Simulation summary

a-InGaZnO4 (low density, 5.53 g/cc), Zn atom (bonded to 4 O; 3.76 Å from the defect) at interstitial H (charge -1; as H on metal; nearest metals In at 1.9 Å, In at 2.0 Å, In at 3.6 Å, In at 3.7 Å and In at 3.7 Å)
functional: LAK on r2SCAN geometries
remark: such values missed their lab check; a learned potential made the glass; usually not the lowest form at this charge
quadrupole coupling C_Q of ⁶⁷Zn: 28.8 MHz

adsorbate-free InP(110), reaction MoO2Cl2 → MoO2Cl* + Cl* (dissociative adsorption), lateral cell area of 1.47 nm²
functional: rev-vdW-DF2//r2SCAN+rVV10
remark: r2SCAN+rVV10 missed its lab check on barriers
activation barrier (from the adsorbed state): 0.07 eV
transition-state energy (relative to the separated reactants): -1.27 eV
reverse barrier: 0.45 eV

amorphous Ga-Zn mixed oxide with a molar Ga-to-Zn ratio of 1:2, Zn atom (bonded to 3 O; to 4 O without the defect; 1.49 Å from the defect) at an O vacancy (charge 0; the missing O was bonded to 4 Zn; nearest metals Zn at 1.5 Å, Zn at 1.5 Å, Zn at 1.8 Å, Ga at 2.9 Å and Zn at 3.0 Å)
functional: LAK on r2SCAN geometries
remark: such values missed their lab check; a learned potential made the glass
quadrupole coupling C_Q of ⁶⁷Zn: -7.9 MHz

gaseous Hf(NH2)4, name: tetraamidohafnium
functional: ωB97M-V without VV10//ωB97X-D3(BJ)
dipole moment: 0.00 D

Si(100)-(2×1), with one H on each dimer atom, etch step (*Si)2(*SiH)CF + HF(g) → (*Si)(*SiH)CHF + *SiF (HF breaking the C-Si back bond; C in place of the reacting Si atom), 1.18 nm² cell
functional: HSE06-D3(BJ)//r2SCAN+rVV10 with a ωB97M-V cluster correction
remark: not checked against measurements
adsorption energy before reaction (negative if bound): -0.36 eV
reaction energy (from the separated reactants to the product): -0.92 eV

amorphous Hf0.5Zr0.5O2 on amorphous SiO2, O atom (bonded to 2 Si at 1.70 to 1.71 Å and 1 Zr at 2.36 Å; 1.4 Å into the amorphous SiO2 from the interface) in a stack
functional: r2SCAN ΔSCF on HSE06 geometries
remark: atoms' shifts narrowly missed their lab check; one small model of the interface; includes this model's interface dipole
core-level O 1s binding-energy shift (relative to the mean line inside the amorphous Hf0.5Zr0.5O2): 2.33 eV

alpha-quartz SiO2 (space group P3221), C on O's site next to Ga on Si's site, charge -1, C1 symmetry
functional: HSE06 at r2SCAN's lattice
bond length C-Si (at the defect): 1.774 Å

the gas-phase dissociative ionization e⁻ + W(CO)4(OH2) → W(CO)3(OH2) + CO⁺ + 2 e⁻
functional: r2SCAN-D4//ωB97X-D3(BJ)
remark: not checked against measurements
thermochemical threshold energy at 0 K: 15.92 eV

β-Si3N4(0001) surface with 6.0 NH2/nm² and 6.0 NH/nm², reaction N-H* + WCl5 → N-WCl4* + HCl (first ligand exchange), lateral cell area of 1.50 nm²
functional: HSE06-D3(BJ)//r2SCAN+rVV10
remark: r2SCAN+rVV10 missed its lab check on barriers; a lower path may exist
activation barrier (from an intermediate): 0.52 eV
transition-state energy (relative to the separated reactants): -1.34 eV
reverse barrier (from an intermediate): 0.37 eV

theta-Al2O3, gallium interstitial migration, path: the lowest for long-range travel along one line, charge +1
functional: DFT-r2SCAN
remark: a rival form or path lies close; not checked against measurements
migration volume (positive if pressure raises the barrier): -1.5 Å³
slope of the migration barrier with tensile biaxial strain in the (001) plane: -55 meV/%
slope of the migration barrier with tensile strain under uniaxial stress along [100]: 13 meV/%

process WOF2(g) + e⁻ → WF2(g) + O⁺(g) + 2e⁻
functional: ωB97M-V//ωB97X-D3(BJ)
remark: not checked against measurements; a ground state's spin is unsure
thermochemical threshold energy at 0 K: 21.01 eV

2H-MoS2 (space group P63/mmc), interstitial Mn
functional: DFT-HSE06
remark: this charge state isn't settled
distance from the Mn atom to its nearest neighbour, S (charge +2): 2.47 Å
distance from the Mn atom to its nearest neighbour, S (charge 0): 2.46 Å
distance from the Mn atom to its nearest neighbour, S (charge -1): 2.43 Å

HF adsorbed on Ni-terminated δ-Ni2Si(100) (axes b < a < c)
functional: rev-vdW-DF2
F-H bond length within the adsorbate: 0.96 Å

bare Si(001)-2×1 slab with Ge substituted for all Si in the three topmost layers, reaction SiH2Cl2(g) → SiHCl2* + H* (dissociative adsorption) at the two atoms of one dimer (bare Ge and bare Ge), lateral cell area of 2.36 nm²
functional: RPBE//r2SCAN+rVV10
remark: r2SCAN+rVV10 missed its lab check on barriers
activation barrier (from the adsorbed state): 0.73 eV
transition-state energy (relative to the separated reactants): 0.89 eV
reverse barrier: 1.65 eV
overall barrier (largest rise from any state to a later one): 0.89 eV

an O vacancy holding one H in amorphous In-Ga-Zn oxide (In:Ga:Zn = 1:1:4), mean over sites
functional: DD-PBE0 + transition-state theory with r2SCAN prefactors
remark: a learned potential made the glass; not checked against measurements; in r2SCAN it would probably ionise first at some sites
log10 of the lowest-barrier hop's rate per second (charge +1, from H on metal to a hydroxyl, at 100 °C): -4.3
log10 of the lowest-barrier hop's rate per second (charge +1, from H on metal to a hydroxyl, at 250 °C): 0.7
log10 of the lowest-barrier hop's rate per second (charge +1, from H on metal to a hydroxyl, at 400 °C): 3.5

aqueous cleavage of the Si-O bond of Si(OH)2-O in the ring Si(OH)2O(SiH2O)4 (a cluster model of SiO2) by HF, 3 additional explicit waters, etchant concentration 1 mol/L, associative mechanism, alternative to the lowest-energy path located
functional: ωB97M-V/C-PCM//B3LYP-D4
remark: this method missed its lab check
Gibbs energy barrier at 25 °C (largest rise from the reactants or any minimum reached first): 55.4 kJ/mol

a-In–Ga–Zn–O with cation ratio In:Ga:Zn = 2:1:3, Zn atom (with a share of the trapped electrons; neighbours O at 2.04, 2.04 and 2.07 Å; nearest metal Zn at 2.43 Å; 3.61 Å from the defect) at interstitial H (charge -1; as a hydroxyl; nearest metals Zn at 2.3 Å, Zn at 2.4 Å, Zn at 2.5 Å, In at 2.5 Å and Zn at 2.7 Å)
functional: LAK on r2SCAN geometries
remark: such values missed their lab check; a learned potential made the glass; it may ionize in a larger cell; metals trap two of the electrons, and in HSE06 such forms are almost never as stable as charge +1; includes a lasting rearrangement of the glass
quadrupole coupling C_Q of ⁶⁷Zn: -9.5 MHz
field-gradient asymmetry η: 0.57

bare Mo(110) slab, reaction [C4H10N]* + MoCl5 → Cl* + [C4H10N]MoCl4 at a full inhibitor layer of butylamine (bound by BuNH2 → C4H10N* + ½ H2; 5.9 per nm²), slab cell with a surface area of 1.54 nm²
functional: r2SCAN+rVV10
remark: not checked against measurements; the top may be a constrained point on the way into the layer
transition-state energy (relative to the separated reactants): 0.16 eV

La–Tl pair (neutral atoms, isolated), lowest state found, E(AB) − E(A) − E(B)
functional: scalar-relativistic PBE0
remark: not checked against measurements
interaction energy (0.4 Å apart): 9495.8 eV
interaction energy (0.45 Å apart): 6670.9 eV
interaction energy (0.5 Å apart): 4840.7 eV
interaction energy (0.6 Å apart): 2671.4 eV
interaction energy (0.7 Å apart): 1546.0 eV
interaction energy (0.8 Å apart): 941.9 eV

bare Ir(111), ordered monolayer of the thiol C4H10S (R-SH → RS* + ½ H2, R = butyl), 3.93 molecules per nm², 1 per cell
functional: rev-vdW-DF2
remark: this kind of calculation missed its lab check; such tilts were far too large
tilt of the tails from the surface normal: 51 degrees

Si-terminated ZrSi2(021) with subsurface interstitial N, axes c < a < b, 1.6 N atoms/nm², most stable site 2.58 to 5.16 Å deep
functional: rev-vdW-DF2
remark: this method missed its lab check on pure metals
absorption energy (N taken from gaseous NH3 minus 3/2 H2, negative if exothermic): 1.84 eV
energy relative to N on the surface: 2.16 eV

bare TiSi2(001) in the C54 phase, reaction BuSH → SBu* + H* (by S-H scission; BuSH = butanethiol), slab cell with a surface area of 1.57 nm²
functional: optB88-vdW//r2SCAN+rVV10
remark: not checked against measurements; the slab has a lower form
reaction energy (from the separated reactants to the adsorbed products): -2.14 eV

gas-phase reaction AsH2(NMe2) → AsH3 + MeN=CH2
functional: transition-state theory on PBE0-D3(BJ)
remark: not checked against measurements
log10 of the high-pressure rate constant in s⁻¹ (200 °C): -23.0
log10 of the high-pressure rate constant in s⁻¹ (300 °C): -16.6
log10 of the high-pressure rate constant in s⁻¹ (400 °C): -12.2

gaseous YF, name: yttrium monofluoride
functional: ωB97X-D3(BJ)
zero-point energy: 0.039 eV
harmonic wavenumber: 628 cm-1